DFT results

InGaZnO4 in a low-density amorphous state at 4.75 g/cm³, O atom (bonded to 1 In, 1 Ga and 1 Zn; 3.20 Å from the defect) at an O vacancy holding one H (charge +1; as H on metal; the missing O was bonded to 1 Ga and 3 Zn; nearest metals Ga at 1.7 Å, Zn at 2.0 Å, Zn at 2.3 Å, Zn at 2.6 Å and Ga at 3.8 Å) by r2SCAN (remark: not checked against measurements; a learned potential made the glass; without the cell's charged background, about 0.2 eV higher per unit of positive charge; with the core hole its sign may differ) => initial-state O 1s core-level binding energy shift relative to the O average in the defect-free film 0.14 eV, initial-state contribution to the O 1s binding energy shift, referenced to the same atom with no defect present 0.23 eV
amorphous In-Ga oxide (In:Ga = 3:1), O atom (bonded to 3 In and 1 Ga; 3.91 Å from the defect) at an O vacancy (charge +2; the missing O was bonded to 4 In and 1 Ga; nearest metals Ga at 2.2 Å, In at 2.2 Å, In at 2.4 Å, In at 2.5 Å and In at 2.6 Å) by r2SCAN (remark: not checked against measurements; a learned potential made the glass; includes a lasting rearrangement of the glass; without the cell's charged background, about 0.2 eV higher per unit of positive charge; with the core hole its sign may differ) => initial-state O 1s core-level binding energy shift relative to the O average in the defect-free film 0.45 eV, initial-state contribution to the O 1s binding energy shift, referenced to the same atom with no defect present -0.09 eV
amorphous phase of In-Ga-Zn-O with 5:1:6 cation stoichiometry, O atom (bonded to 4 In; 2.93 Å from the defect) at an O vacancy holding two H (charge 0; as two H on metals; the missing O was bonded to 3 In; nearest metals In at 2.0 Å, In at 2.4 Å, In at 2.5 Å, In at 2.6 Å and In at 3.1 Å) by r2SCAN (remark: not checked against measurements; a learned potential made the glass; includes a lasting rearrangement of the glass; with the core hole its sign may differ) => initial-state O 1s core-level binding energy shift relative to the O average in the defect-free film 0.49 eV, initial-state contribution to the O 1s binding energy shift, referenced to the same atom with no defect present -0.17 eV
amorphous phase of In-Ga-Zn-O with 5:1:3 cation stoichiometry, O atom (bonded to 3 In and 1 Zn; 3.62 Å from the defect) at interstitial H (charge +1; as a hydroxyl; nearest metals Zn at 2.3 Å, Zn at 2.6 Å, In at 2.6 Å, In at 2.6 Å and Ga at 2.8 Å) by r2SCAN (remark: not checked against measurements; a learned potential made the glass; without the cell's charged background, about 0.2 eV higher per unit of positive charge; with the core hole its sign may differ) => initial-state O 1s core-level binding energy shift relative to the O average in the defect-free film -0.09 eV, initial-state contribution to the O 1s binding energy shift, referenced to the same atom with no defect present -0.03 eV